{"formula": "clean MgO(100) after replacing O with 2 F at 0.7 nm⁻²", "case": "recoil ejection of F from the surface, kick along the outward normal to the F atom, which has 2 F-Mg bonds to the surface and is outermost, 1.41 nm² cell at 0 K, one trajectory after a recoil of 7.186 eV", "xc": "r2SCAN molecular dynamics", "magnetisation integrated within the F's atomic spheres at t = 6.42 fs [μB]": 0.00, "magnetisation integrated within the F's atomic spheres at t = 13.35 fs [μB]": 0.00, "magnetisation integrated within the F's atomic spheres at t = 19.68 fs [μB]": 0.00, "magnetisation integrated within the F's atomic spheres at t = 27.95 fs [μB]": 0.00, "magnetisation integrated within the F's atomic spheres at t = 35.35 fs [μB]": 0.00}
{"formula": "hydrogen-terminated silicon (110) surface (one H per topmost atom) after uptake of 4.8 HF per square nanometer", "case": "recoil ejection of F from the surface, kick along the outward normal to the F atom, which has 1 F-Si bond to the surface and is outermost, 1.25 nm² cell at 0 K, one trajectory after a recoil of 8.576 eV", "xc": "r2SCAN molecular dynamics", "magnetisation integrated within the F's atomic spheres at t = 6 fs [μB]": 0.00, "magnetisation integrated within the F's atomic spheres at t = 13.03 fs [μB]": 0.00, "magnetisation integrated within the F's atomic spheres at t = 20.03 fs [μB]": 0.00, "magnetisation integrated within the F's atomic spheres at t = 30.53 fs [μB]": 0.43, "magnetisation integrated within the F's atomic spheres at t = 41.03 fs [μB]": 0.52, "magnetisation integrated within the F's atomic spheres at t = 54.53 fs [μB]": 0.56}